{"compound": "HfTi3O8", "space_group": "Cmmm", "system": "-0.75% biaxial strain in the (010) plane", "method": "DFT (PBEsol)", "calculated E_gap [eV]": 1.99}
{"compound": "monoclinic YAs₃O₈", "space_group": "Cm", "method": "DFT-LDA", "remark": "doubtful: it includes the strain energy of another functional's geometry", "E_f [eV atom⁻¹]": -1.85}
{"compound": "orthorhombic Cd₂Be", "space_group": "Amm2", "method": "DFT (PBE)", "average DOS within approximately ±0.2 eV of the Fermi level [states/eV per atom]": 0.264}
{"compound": "hexagonal NaK₅Se₃", "space_group": "P-62m", "method": "DFT (PBEsol)", "remark": "doubtful", "cell length c [angstrom]": 4.691}
{"compound": "Ge3Si3N8", "space_group": "Pm", "system": "+0.75% uniaxial strain along [100]", "method": "DFT (PBEsol)", "longest N–neighbour distance in the first coordination sphere [angstrom]": 1.853, "average transverse strain [%]": -0.214}
{"compound": "monoclinic NbBr₄", "space_group": "C2/m", "method": "DFT-LDA", "remark": "doubtful: it includes the strain energy of another functional's geometry", "E_f [eV atom⁻¹]": -1.26}
{"compound": "trigonal SnZrHfPb₃O₉", "space_group": "P3m1", "method": "MACE-MPA-0 (machine-learned potential)", "volume per atom [Å3/atom]": 14.8}
{"compound": "Ga2CO", "space_group": "P3m1", "method": "SevenNet-l3i5 (machine-learned potential)", "minimum optical phonon frequency ω_min at the Γ point (imaginary modes negative) [cm⁻¹]": 109.9}
{"compound": "orthorhombic AlIn₂As₂Sb", "space_group": "Imm2", "system": "-3% axial strain in the [001] direction", "method": "DFT (PBEsol)", "unit-cell parameter a [angstrom]": 4.352, "length of lattice vector b [angstrom]": 4.380, "cell length c [angstrom]": 17.74, "ρ [g/cm^3]": 5.188, "mean nearest-neighbour distance [angstrom]": 2.594, "minimum distance from Sb to its nearest neighbors [angstrom]": 2.643}
{"compound": "cubic Ge", "space_group": "Ia-3", "method": "DFT-LDA", "average DOS within approximately ±0.2 eV of the Fermi level [states/eV per atom]": 0.201, "E − E(P43212) [meV atom⁻¹]": 7.01}
{"compound": "monoclinic Zn₃BeTe₄", "space_group": "Cm", "system": "+3% axial strain in the [001] direction", "method": "PBE0@PBE", "calculated E_gap [eV]": 2.98}
{"compound": "TaNbB2", "space_group": "Cc", "method": "PET-OMat-S (machine-learned potential)", "E_f [eV atom⁻¹]": -0.79}
{"compound": "orthorhombic NbRuO₄", "space_group": "Cmmm", "method": "AM05", "magnetic moment per atom [Bohr magnetons per atom]": 0.15}
{"compound": "orthorhombic CoFe₂Mn", "space_group": "Pmmm", "system": "-1.5% axial strain in the [100] direction", "method": "WC", "magnetic moment per atom [Bohr magnetons per atom]": 2.00}
{"compound": "hcp Ru", "method": "optB88-vdW", "calculated E_gap [eV]": 0.00, "experimental value": "band gap = 0 eV (hexagonal, a metal, no gap)"}
{"compound": "chalcopyrite MgSiP₂", "method": "DFT-LDA", "directionally averaged hole effective mass (harmonic mean) [m₀]": 0.317}